Simulation summary

ordered Hf$_{0.5}$Zr$_{0.5}$O$_2$ in Pc, Ta dopant on a Hf site paired with an Al dopant on a Zr site, polar orthorhombic phase, Hf and Zr in alternate (001) planes, charge -1, spin 1/2, about C1 symmetry, nucleus: Zr with 7 O at 2.05 to 2.31 Å, 3.43 Å from the atom with the most spin by PBEsol on HSE06 geometries (remark: hardly checked against measurements for such a metal; the isotropic part is numerically unsure by about 3 MHz; the isotropic part lacks core polarization) -> isotropic ⁹¹Zr HFCC -2.00 MHz
monoclinic ZrO2 in P21/c, Ga on Zr's site next to interstitial F, charge -1, spin 1/2, about C1 symmetry, nucleus: Zr with 8 O at 2.05 to 2.36 Å, 2.22 Å from the atom with the most spin by PBEsol on HSE06 geometries (remark: this charge is never the stable one; the isotropic part is numerically unsure by about 3 MHz; the isotropic part lacks core polarization) -> isotropic ⁹¹Zr HFCC 10.4 MHz